formula	space group	case	theory	formation enthalpy [eV atom⁻¹]	experimental value
AlSi3	P-1	-	r²SCAN	0.08	-
YMn2Si2C	P4/mmm	-	r²SCAN	-0.46	-
molybdenum(II) oxide	P-1, No. 2	-	r²SCAN	-1.49	-
MnHoPS	P3m1, No. 156	-	r2SCAN+rVV10	-1.51	-
tellurium(VI) oxide	R-3, No. 148	-	r2SCAN+rVV10	-0.94	TeO3 (R-3c): formation enthalpy = -348 kJ/mol (298 K)
LiMgTi3VN6	C2	-	r²SCAN	-1.53	-
VSbF8	P1	-	r2SCAN+rVV10	-2.79	-
Mg3SbAs	P3m1, No. 156	-	HSE06+D3	-0.59	-
NbCrYO7	P2_1/c, No. 14	-	r2SCAN+rVV10	-2.71	-
Bi3Ag	Pm, No. 6	-	r2SCAN+rVV10	0.02	-
Pt12BF4PO44S10	P2, No. 3	-	r²SCAN	-1.10	-
NiCe	Fd-3m, No. 227	non-spin-polarized	r²SCAN	-0.39	NiCe (CrB type, Cmcm): formation enthalpy = -60.6 kJ/mol
NaTlRhMo2O3(PO4)3	P-1	-	r2SCAN+U	-2.07	-
Zn2RhCo2	I4/mmm, No. 139	-	optB86b-vdW	-0.14	-
TiMnN	P4/mmm, No. 123	-	r²SCAN	-1.24	-
LuCr4Si2	Pnnm	-	r²SCAN	-0.32	-
Fe3Cr3Si2B	P-62m, No. 189	-	r²SCAN	-0.15	-
lanthanum monofluoride	P6_3/mmc, No. 194	-	r²SCAN	-2.67	-
alpha-Al4SiC4	-	-	r²SCAN	-0.09	-
Sr5V6O18	Cmmm	no spin	r²SCAN	-2.94	-
Nb2FeMnLaCa2SrO12	Cc, No. 9	-	r2SCANh	-3.01	-
V2AlAs3	P63mc	-	r2SCAN+rVV10	-0.39	-
CrVO4-type titanium(III) orthophosphate	-	-	r2SCAN+U	-2.88	-
Pt2FeSc	I4/mmm, No. 139	-	r²SCAN	-0.81	-
Ti6O	P-31m, No. 162	-	r²SCAN	-0.88	-
Cu5AlO4	P1	-	r²SCAN	-1.18	-
Ga3CrLa	Pm-3m, No. 221	-	SCAN	-0.36	-
Al2Ba2Te5	C2/c, No. 15	-	r²SCAN	-1.26	-
MnNa4O4	P-1, No. 2	-	r2SCAN+U	-1.73	-
MoTa2N	Amm2, No. 38	-	r²SCAN	-0.63	-
AlZn4AgNi4	P4/m, No. 83	-	r2SCAN+rVV10	-0.28	-
TaSr4P	P-3m1, No. 164	-	r²SCAN	-0.47	-